Calculated properties

1. rhombohedral bismuth(III) telluride, Au interstitial: r²SCAN+rVV10 Au–Te nearest-neighbour bond length for charge +1 2.61 angstrom, Au–Bi nearest-neighbour bond length for charge -1 2.68 angstrom
2. m-HfO₂(010) with TiN(001) top and bottom electrodes and 7.5 additional O atoms per nm², Hf atom (bonded to 6 O at 1.99 to 2.17 Å; 2.0 Å from the defect's centre; 3.1 Å into the monoclinic HfO2(010) from the electrode's outer plane) at an O vacancy (4.1 Å into the monoclinic HfO2(010) from the electrode's outer plane) in a stack: PBEsol ΔSCF on r²SCAN geometries (remark: atoms' shifts narrowly missed their lab check; one small model of the interface; includes a wider rearrangement of the stack; atoms move off their sites; the defect has rebonded away from its first site; a lower structure may be missing; the oxide's binding energies are probably too high) Hf 4f BE shift vs. HfF₄(g) (solid from EF, gas from E_vac) -8.65 eV